DFT results

When Ti3Ta2NbW3Al3 (Cmm2) is calculated with PET-OMAD-S (machine-learned potential), the shear modulus (Hill average) is 72.97 GPa, the Young's modulus (Hill average) is 190.3 GPa, the highest zone-centre vibration of the computed cell is 325.4 cm⁻¹, the energy of mixing from TiNbWAl and TiTaWAl in the P4mm structure is 0.174 meV/atom, the Poisson's ratio (Hill average) is 0.304 and the longitudinal speed of sound in a polycrystal is 4.957 km/s.

We ran Stillinger-Weber (force field) on Hg6S2TeSe3 (P1) and found that its shear modulus (Hill average) is 19.49 GPa, its Young's modulus (Hill average) is 52.27 GPa, its highest zone-centre vibration of the computed cell is 337.7 cm⁻¹, its energy of mixing from Hg3SSe2 and Hg3STe2 in the Cmc21 structure is 2.837 meV/atom, its Poisson's ratio (Hill average) is 0.341 and its longitudinal speed of sound in a polycrystal is 3.160 km/s.